At the DFT-LDA level, ZrTi6N7 (space group I4/mmm) shows an electronic DOS in a window of about ±0.4 eV centered on the Fermi energy of 0.420 states/eV per atom.

At the r2SCAN+D3(BJ)-ATM level, bismuth at the scandium position (BiSc) in rock-salt scandium monosulphide (on 1 of 27 sublattice sites) shows an electronic DOS in a window of about ±0.4 eV centered on the Fermi energy of 0.431 states/eV per atom.

At the HSE06 hybrid DFT level, neutral antisite thallium on the calcium sublattice (TlCa) in intermetallic CaTl<sub>3</sub> (space group Pm-3m, cubic) (32-atom simulation cell) shows an electronic DOS in a window of about ±0.4 eV centered on the Fermi energy of 0.447 states/eV per atom.

According to rev-vdW-DF2, neutral antisite vanadium on the hafnium sublattice (site 2 of 2) in hafnium vanadium carbide (Hf<sub>4</sub>VC<sub>5</sub>) (space group R-3m, rhombohedral) (30-atom simulation cell) has an electronic DOS in a window of about ±0.4 eV centered on the Fermi energy of 0.290 states/eV per atom.

At the DFT (PBEsol) level, intermetallic TiNb<sub>2</sub>Ga<sub>4</sub> (space group I4/mmm, tetragonal) shows an electronic DOS in a window of about ±0.4 eV centered on the Fermi energy of 0.412 states/eV per atom.

At the r2SCAN meta-GGA level, Ta3Ti3WCo5 (space group Imm2) shows an electronic DOS in a window of about ±0.4 eV centered on the Fermi energy of 0.642 states/eV per atom, a DOS spin polarization near E<sub>F</sub> of 64.16 % and a maximum site-projected spin moment of 1.430 Bohr magnetons.

According to DFT-LDA, tungsten at the vanadium position (W<sub>V</sub>) in magnesium vanadium oxide (MgV<sub>2</sub>O<sub>4</sub>) (space group I4<sub>1</sub>/amd, tetragonal) (on 1 of 8 sublattice sites) has an electronic DOS in a window of about ±0.4 eV centered on the Fermi energy of 0.599 states/eV per atom, a DOS spin polarization near E<sub>F</sub> of 1.86 %, a net spin magnetisation per cell of 2.425 Bohr magnetons and a maximum site-projected spin moment of 1.742 Bohr magnetons.

According to HSE12, a neutral selenium monovacancy (VSe) (site 2 of 5) in Pt<sub>4</sub>S<sub>2</sub>Se<sub>5</sub>Te (space group P3m1, trigonal) (36-atom simulation cell) has an electronic DOS in a window of about ±0.4 eV centered on the Fermi energy of 0.194 states/eV per atom.

At the r2SCAN+SOC level, zinc at the mercury position (ZnHg) in Cu<sub>2</sub>HgSnS<sub>2</sub>Te<sub>2</sub> (space group Fmm2, orthorhombic) (on 1 of 4 sublattice sites) shows an electronic DOS in a window of about ±0.4 eV centered on the Fermi energy of 0.137 states/eV per atom.

According to DFT (PBEsol), a neutral Lu-on-Fe antisite (12-fold site) in LuFe4B (space group P6/mmm) (36-atom cell) has an electronic DOS in a window of about ±0.4 eV centered on the Fermi energy of 0.904 states/eV per atom, a DOS spin polarization near E<sub>F</sub> of -19.98 %, a net spin magnetisation per cell of 36.63 Bohr magnetons and a maximum site-projected spin moment of 2.187 Bohr magnetons.

At the HSE06 hybrid DFT level, mercury at the indium position (HgIn) in rock-salt indium monoarsenide (on 1 of 16 sublattice sites) (remark: doubtful: this method may have relaxed the cell to another structure than the given one) shows an electronic DOS in a window of about ±0.4 eV centered on the Fermi energy of 0.405 states/eV per atom.

At the r2SCAN+SOC level, a neutral Cu vacancy in La2CuAl3 (space group P63/mmc) (36-atom cell) shows an electronic DOS in a window of about ±0.4 eV centered on the Fermi energy of 0.534 states/eV per atom.